{"formula": "LiVSi2O6", "sg": "C2/c", "xc": "HSE", "magnetization M [μB/atom]": 0.20}